First-principles data

the reaction H2O* → OH* + H* on Si-terminated MnP-type RhSi(011) (axes b < a < c) precovered with 12.6 Si per nm², 1.58 nm² cell by r²SCAN+rVV10//rev-vdW-DF2 (remark: not checked against measurements; the surface itself rearranges; the layer rearranges into a higher form than its reference, and a lower one may exist; the search may have missed a lower arrangement of the layer) -> Δ_rE for separately adsorbed species -1.18 eV
CHC(C)NCCHN(ads) → CHC(C)N(ads) + CCHN(ads) on mixed-terminated (Co/Si) CoSi2(110) by RPBE//rev-vdW-DF2 (remark: not checked against measurements) -> Δ_rE for separately adsorbed species -1.08 eV
reaction SiBr* + H* → HBr* + Si* on Si/Ti-terminated C54-TiSi2(131) (axes a < b < c) by r²SCAN+rVV10//rev-vdW-DF2 (remark: not checked against measurements) -> Δ_rE for separately adsorbed species 0.12 eV
CHCHCCHCHCO* → CHCHCCHCH* + CO* on Rh(100) by rev-vdW-DF2 (remark: not checked against measurements) -> Δ_rE for separately adsorbed species -0.57 eV